DFT-HSE06 predicts that an O vacancy near the interface of HfO2/SiO2 on Si(001) (model 2) (1.1 Å inside the amorphous HfO2 layer from interface 3 (second SiO2/HfO2 boundary), 2 Hf and 1 Si neighbours bonded) (remark: one site in one model; shallow levels aren't counted; includes a wider rearrangement of the stack; a lower structure may be missing) has a most stable defect charge state with the Fermi energy at the top of the silicon valence band of 2 e and a stable charge state with the Fermi level at the conduction band minimum of Si of 0.00 e.

DFT-HSE06 gives O_i in the SiO2/Si(001) interface region under +1.5% biaxial strain (in a-SiO2, 5.1 Å from interface 2, nearest neighbours 1 O + 1 Si (q = 0) and 2 Si (q = -2)) (remark: one site in one model; shallow levels aren't counted; the defect moves or rebonds away from this site; its depth differs with its charge) a most stable defect charge state with the Fermi energy at the top of the silicon valence band of 0.00 e and a stable charge state with the Fermi level at the conduction band minimum of Si of -2 e.